Al₆NiCuTi₄ (P3̄m1, trigonal)
functional: DFT-r2SCAN
remark: doubtful
energy of mixing from Ti2NiAl3 and Ti2CuAl3 in the P63/mmc structure: -0.784 meV/atom